formula	method	remark	result
Nb on W's site in free-standing monolayer 2H-WSe2	r2SCAN+rVV10	depends on the cell's size; a carrier spreads over the cell; such values missed their lab check	transition level above valence band (0/-1) 0.45 eV; transition level below conduction band (0/-1) 1.26 eV; transition level relative to the vacuum level (0/-1) -4.90 eV
SiH2N(C(CH3)(NCH3))(CH3)/Cu(111)	rev-vdW-DF2	this method missed its lab check	formation energy (against CH4(g), NH3(g), SiH4(g) and H2(g)) 2.95 eV